DFT results

Tl2Se (P31m) by HSE06 hybrid DFT => theoretical lowest direct bandgap 1.48 eV